Computed values

| Crystal | Symmetry | Case | Theory | Remark | Mean phonon-defect scattering rate τ⁻¹ at 1.5 THz from the mass perturbation V$_{M}$ alone [ns⁻¹] | Mean phonon-defect scattering rate τ⁻¹ at 4 THz from the mass perturbation V$_{M}$ alone [ns⁻¹] |
|---|---|---|---|---|---|---|
| ZnInGaO4 | R3m | Al on Ga's site, ordered model, neutral, 1e20 defects/cm³ | r2SCAN + T-matrix and Boltzmann transport | this method missed its lab check; the real, disordered material conducts heat much less well | 0.19 | 2.5 |